DFT results

* Mg2Si5N8 (#9): DFT-HSE06 net spin moment 0.00 μB/atom
* Cs2NiO2 (I4/mmm): r2SCAN+U net spin moment 0.00 μB/atom
* Na2ZnI4 (Pnma): r2SCAN+rVV10 net spin moment 0.00 μB/atom
* CuBSeS (#24): DFT-HSE06 net spin moment 0.00 μB/atom